{"formula": "MgCu2ZrC2", "sg": "P4/mmm", "case": "point defect Mg_Zr^0, 24-atom cell", "xc": "RPBE", "DOS within ~0.4 eV of EF [states/eV per atom]": 0.434}
{"formula": "FeSb2", "sg": "Pnnm", "case": "(010)-oriented surface, 6.5 Å film", "xc": "DFT (PBE)", "E_surf [J/m2]": 0.93}
{"formula": "Co2PtNiSi4", "sg": "Pm", "xc": "PET-OMat-S (machine-learned potential)", "formation energy from the elements [eV atom⁻¹]": -0.56}
{"formula": "Ba2SrZr2Nb2O12", "sg": "R-3m", "xc": "SevenNet-l3i5 (machine-learned potential)", "B0 [GPa]": 161}
{"formula": "SnGe", "sg": "P-3m1", "xc": "rev-vdW-DF2", "remark": "doubtful: it includes the strain energy of another functional's geometry", "formation energy from the elements [eV atom⁻¹]": 0.14}
{"formula": "In6PtGe2O9", "sg": "Fm-3m", "case": "point defect Ge_In^0, 36-atom cell, from the pure elements", "xc": "optB88-vdW", "remark": "doubtful: it includes the strain energy of another functional's geometry", "energy of formation [eV]": 1.37}
{"formula": "SnSSe", "case": "point defect Se_S^0 (site 2 of 3) in a sheet, 27-atom cell", "xc": "DFT (PBEsol)", "thickness excluding van der Waals radii [Å]": 3.292, "average outward displacement of the defect's nearest neighbors [Å]": 0.009, "maximum host-atom displacement Δr_max [Å]": 0.023}
{"formula": "CoTi", "sg": "Pm-3m", "xc": "DFT (PBEsol)", "remark": "doubtful", "magnetic moment [Bohr magnetons per atom]": 0.30}
{"formula": "CsBSe3", "sg": "P21/c", "case": "(001) surface, 11.8 Å film", "xc": "DFT (PBEsol)", "ionization potential [eV]": 4.63}
{"formula": "A-La2O3", "case": "(0001)-oriented surface, 18.6 Å film", "xc": "revPBE", "ionization potential [eV]": 5.39}
{"formula": "ScS", "case": "(110) film, about 11 Å thick", "xc": "optB88-vdW", "computed E_gap [eV]": 0.00}
{"formula": "PbHgS2", "sg": "R3m", "case": "(11-20) surface, 8.2 Å film", "xc": "DFT (r2SCAN)", "CBM depth below vacuum [eV]": 3.71}